Q: What does r2SCAN+rVV10 give for Rb2PdP2 (Cmcm)?
A: The highest phonon frequency is 504 cm-1, the mean phonon frequency is 151 cm-1, the Debye temperature of the mean phonon frequency is 290 K, the widest phonon gap is 158 cm-1, the zero point energy is 28.1 meV/atom and the isochoric specific heat at 298 K is 0.345 J/(g K).

Q: What does r2SCAN+rVV10 give for C4H12N2S2Zn (C2/c)?
A: The highest phonon frequency is 3386 cm-1, the highest longitudinal phonon frequency at gamma is 3386 cm-1, the mean phonon frequency is 1216 cm-1, the Debye temperature of the mean phonon frequency is 2333 K, the widest phonon gap is 1327 cm-1 and the zero point energy is 226.2 meV/atom.